First-principles data

Crystal & System & Method & Remark & E$_{B}$(Se 3d5/2) + Φ(adsorbate-free surface) − E$_{B}$(Se 3d5/2 of Se bonded to 2 H in gas-phase H$_{2}$Se) [eV] & Selenium 3d5/2 chemical shift (initial-state part, relative to selenium bonded to 2 H in H$_{2}$Se vapour, after adding the work function of the surface without adsorbates) [eV] & Final-state (FS) term of the Se 3d5/2 CLS (ref. Se bound to 2 H in H$_{2}$Se gas, adsorbate-free surface WF added) [eV] \\
\hline
bare C54-TiSi2(001) & Se atom (bonded to 2 H, and to Ti of the surface) of intact adsorbed H2Se, coverage 0.64 per nm² & r²SCAN ΔSCF on r²SCAN+rVV10 geometries & not checked against measurements; the thin slab distorts; the surface is metastable, as it has a lower form; at best metastable, as a reacted form is lower & -2.16 & 1.13 & -3.29 \\